Calculated properties

Task: estimate the PET-OMAD-S (machine-learned potential) result for a neutral La-site vacancy (VLa) in tetragonal La1 Pt2 Si1 Zn1 in P4/nmm (30-atom host supercell, chemical potentials taken from the elemental phases).
Answer: energy of formation 4.06 eV

Task: estimate the r2SCAN meta-GGA result for a neutral S self-interstitial (S_i) in triclinic Cd1 I4 S8 Sb6 in P-1 (38-atom host supercell, chemical potentials taken from the elemental phases) (remark: doubtful: it includes the strain energy of another functional's geometry).
Answer: energy of formation 0.92 eV

Q: What does MACE-MPA-0 (machine-learned potential) give for a neutral Al-site vacancy (VAl) in trigonal Al3 Au1 Cu1 Ni1 Zr3 in P3 (27-atom host supercell, chemical potentials taken from the elemental phases)?
A: The energy of formation is 2.67 eV.

Task: estimate the DFT (PBEsol) result for a neutral Si-site vacancy (VSi) in trigonal La1 Mg1 Ni2 Si2 in P-3m1 (24-atom host supercell, chemical potentials taken from the elemental phases).
Answer: energy of formation 2.21 eV

Q: What does r2SCAN meta-GGA give for neutral H at an interstitial site (H_i) in monoclinic Al5 Cu4 Ru1 in Cm (30-atom host supercell, chemical potentials taken from the elemental phases)?
A: The energy of formation is 0.09 eV.

Task: estimate the DFT-LDA result for a neutral In-site vacancy (VIn) (site 1 of 6) in rhombohedral Al1 As4 In6 Sb3 in R3m (42-atom host supercell, chemical potentials taken from the elemental phases) (remark: doubtful: it includes the strain energy of another functional's geometry).
Answer: energy of formation 2.40 eV

Q: What does r2SCAN meta-GGA give for neutral O at an interstitial site (O_i) in hexagonal Fe1 Ga1 Ir1 in P-62m (27-atom host supercell, chemical potentials taken from the elemental phases)?
A: The energy of formation is -0.22 eV.

Q: What does HSE06 hybrid DFT give for neutral Sc on the La site (ScLa) in monoclinic La1 O3 Sc1 in P2_1/m (30-atom host supercell, chemical potentials taken from the elemental phases)?
A: The energy of formation is 0.94 eV.

Task: estimate the r2SCAN meta-GGA result for neutral Pd on the Pt site (PdPt) in tetragonal Al4 Ca2 Pd3 Pt1 in P-4m2 (40-atom host supercell, chemical potentials taken from the elemental phases).
Answer: energy of formation 0.63 eV

Task: estimate the DFT (PBEsol) result for a neutral Ni-site vacancy (VNi) in cubic Ni4 U1 Zn1 in F-43m (24-atom host supercell, chemical potentials taken from the elemental phases).
Answer: energy of formation 1.65 eV

Task: estimate the DFT (PBEsol) result for a neutral Sb-site vacancy (VSb) (next to 10 Zr) in monoclinic Mn1 Sb5 Zr10 in C2 (32-atom host supercell, chemical potentials taken from the elemental phases).
Answer: energy of formation 4.21 eV

Q: What does r2SCAN meta-GGA give for neutral As on the In site (AsIn) (site 3 of 3) in trigonal As1 In6 N5 in P31m (36-atom host supercell, chemical potentials taken from the elemental phases)?
A: The energy of formation is 2.19 eV.